DFT results

Cu₅O₈ (space group F-43m, No. 216); LDA; magnetic moment per atom 0.00 μ_B/atom
Li2MgCoF6 (space group R3); r2SCAN+rVV10; magnetic moment per atom 0.30 μ_B/atom
Zn₅Mn₂ (110) surface (space group C2/c, No. 15), thickness t = 8.6 Å; r2SCAN+rVV10 (remark: not the ground state); magnetic moment per atom 1.12 μ_B/atom
Pt₃Co₈ (space group C2/m, No. 12); r2SCAN+rVV10; magnetic moment per atom 1.50 μ_B/atom
Co₃RhMn₄ (100) surface (space group I4/mmm, No. 139), thickness t = 4.0 Å; r2SCAN+rVV10; magnetic moment per atom 2.94 μ_B/atom
Cu₃CaSiGe₃O₁₂ (space group R-3, No. 148); LDA; magnetic moment per atom 0.15 μ_B/atom
CuPd₂Fe (space group I4/mmm, No. 139); GGA-PBEsol; magnetic moment per atom 0.95 μ_B/atom
Ti₂FeO₅ (001) surface (space group Cmcm, No. 63), thickness t = 10.0 Å; GGA-PBEsol; magnetic moment per atom 0.50 μ_B/atom
Al₅FeMn₄ (space group P4/mmm, No. 123); r²SCAN; magnetic moment per atom 1.04 μ_B/atom
MnNb2S6 (space group C2/m), sheet, 2 layers; r2SCAN+rVV10 (remark: not the ground state); magnetic moment per atom 0.32 μ_B/atom
GdCsSe₂ (space group R-3m, No. 166); HISS; magnetic moment per atom 1.75 μ_B/atom
Pb₂ZnRh₄Fe (space group P4/mmm, No. 123); optB88-vdW; magnetic moment per atom 0.48 μ_B/atom
Mo₂BaF₈ (space group Immm, No. 71); r2SCAN+D3(BJ) (remark: not the ground state); magnetic moment per atom 0.55 μ_B/atom
CrSc₂F₈ (110) surface (space group C2/m, No. 12), thickness t = 5.1 Å; HSE; magnetic moment per atom 0.36 μ_B/atom
GaMoO₃ (110) surface (space group C2/c, No. 15), thickness t = 13.4 Å; HISS (remark: not the ground state); magnetic moment per atom 0.40 μ_B/atom
B2 CoZr (space group Pm-3m, No. 221); MVS (remark: not the ground state); magnetic moment per atom 0.49 μ_B/atom